Calculated properties

crystal; space group; method; cell volume per atom [A^3/atom]
monoclinic Pt3CoFe2; P2/m; PET-OMat-S (machine-learned potential); 14